First-principles data

crystal & system & theory & remark & E$_{a}$ of the reverse step, with the products adsorbed apart as the reference [eV] \\
\hline
the reaction Ir(MeCp)(chd)* → Ir(chd)* + (MeCp)* on Ir(111) precovered with 5.6 CO per nm² & 1.61 nm² cell, chd: 1,3-cyclohexadiene & r2SCAN+rVV10//rev-vdW-DF2 & the same calculation in rev-vdW-DF2 missed its lab check on clean surfaces' barriers; DFT didn't follow the whole path & 3.85 \\